First-principles data

Mo2C (space group Pbcn, no. 60), vacancy-mediated Zr diffusion, substituting for Mo, with an Mo vacancy partner, cell setting a < c < b by r2SCAN meta-GGA (remark: this method missed its lab check) -> activation energy of diffusion at a fixed vacancy concentration 2.54 eV